r2SCAN with HSE06 band edges predicts that a chromium substitutional on indium (Cr_{In}) in InAl7N8 (Cm, No. 8) (an ordered alloy, with chemical potentials relative to the elements of -1.55 eV for Cr and 0 eV for In) (remark: not checked against measurements) has a defect formation energy at the valence band maximum (q = +2) of -2.40 eV, a defect formation energy at the valence band maximum (q = +1) of -1.81 eV, a defect formation energy at the valence band maximum (q = 0) of 1.09 eV, a defect formation energy at the valence band maximum (q = -1) of 4.95 eV, a defect formation energy at the valence band maximum (q = -2) of 9.88 eV and a defect formation energy at mid-gap of 0.45 eV.
r2SCAN with HSE06 band edges predicts that carbon at an interstitial site (C_{i}) in zinc-blende cadmium sulfide (F-43m, No. 216) (in the growth that favours it most, with chemical potentials relative to the elements of 0 eV for C) (remark: a lower state may be missing; not checked against measurements) has a defect formation energy at the valence band maximum (q = +2) of 2.94 eV, a defect formation energy at the valence band maximum (q = +1) of 3.60 eV, a defect formation energy at the valence band maximum (q = 0) of 5.09 eV, a defect formation energy at the valence band maximum (q = -1) of 7.56 eV and a defect formation energy at mid-gap of 4.66 eV.